{"compound": "SrV₂O₆", "space_group": "Pbcn", "method": "DFT (r2SCAN)", "theoretical density [g/cm^3]": 4.27, "energy relative to competing phases [meV/atom]": 23, "crystal binding energy relative to isolated atoms [eV/atom]": 5.93}